the C interstitial near the SiO2/4H-SiC(1-100) interface (1.1 Å into the amorphous SiO2 from interface 1, bonded to 1 C + 1 O at charge +2, bonded to 1 O at charge -2) was studied in TASK (remark: one site in one model; one charge is only metastable; includes a wider rearrangement of the stack; its rebonding leaves an atom further out short of a bond; the same calculation in HSE06 missed its lab check), where its transition level above valence band of 4H-SiC (+2/+1) equals -0.74 eV and its transition level above valence band of 4H-SiC (-1/-2) equals 3.01 eV.